Computed values

Formula	System	Method	Remark	Result
Na-for-Zr substitution in amorphous Zr41Si11N48	mean of the per-site values	RPBE on r2SCAN geometries	not checked against measurements; a learned potential made the glass; some hops don't start from their lowest state; some hops differ from the host atom's; sites were chosen for an easy hop of the host's atom	defect-pair binding energy with a neighbouring V_Zr (positive: attractive, negative: repulsive) -0.74 eV
Nb-for-Zr substitution in amorphous Ru50Zr50	mean of the per-site values	RPBE on r2SCAN geometries	not checked against measurements; a learned potential made the glass; only 1 site gave a value; sites were chosen for an easy hop of the host's atom	defect-pair binding energy with a neighbouring V_Zr (positive: attractive, negative: repulsive) -0.11 eV; vacancy-mediated migration barrier into an adjacent Zr vacancy 0.53 eV
Na-for-Zr substitution in amorphous Ni50Zr50	mean of the per-site values	PBEsol on r2SCAN geometries	not checked against measurements; a learned potential made the glass; only 1 site gave a value; sites were chosen for an easy hop of the host's atom	defect-pair binding energy with a neighbouring V_Zr (positive: attractive, negative: repulsive) 0.17 eV; vacancy-mediated migration barrier into an adjacent Zr vacancy 0.11 eV